Rb2NaMoCl6 [Fm-3m] / r2SCAN+U+rVV10 / energy of formation: -1.90 eV per atom
ZrGeO3 [R-3] / DFT-HSE06 / computed least direct gap: 3.66 eV
Sr3Ga4O9 [R32] / DFT-r2SCAN / energy of formation: -2.39 eV per atom
Ta2NbAu2 [I4/mmm] / DFT-r2SCAN / volume: 17.6 Å³ per atom
4H-barium manganite [P6_3/mmc] / r2SCAN+U / energy of formation: -2.53 eV per atom
TaNb4Se2S2 [C2/m] / r2SCAN+rVV10 / volume: 17.8 Å³ per atom
PtGaO4 [I41md] / HSE06 with spin-orbit coupling where it matters, over all directions (remark: without spin-orbit coupling) / mean electron mass: 1.19 electron masses
dihafnium nitride [P4_2/mnm], palladium dissolved at low concentration / DFT-r2SCAN / heat of solution of Pd: 2.44 eV / heat of solution of Pd at saturation: 3.98 eV / change of volume by one atom of Pd: -1.3 Å³
AgZnGaS3 [I-42d] / DFT-r2SCAN / net moment: 0.00 μB per atom
Fe3CoAl4 [P4/mmm] / DFT-r2SCAN / spin polarisation of the current, negative for the minority spin: 0.00 % / lowest plasma frequency of any direction: 2.68 eV / highest plasma frequency of any direction: 2.82 eV / resistivity times mean free path: 27.0 10⁻¹⁶ Ω m² / resistivity times mean free path, along the best axis: 23.9 10⁻¹⁶ Ω m² / resistivity times mean free path, along the worst axis: 36.5 10⁻¹⁶ Ω m²
Ni2Os [Immm] / DFT-r2SCAN / computed band gap: 0.00 eV
Ba2Nb2O7 [C2/m] / DFT-HSE06 / volume: 20.5 Å³ per atom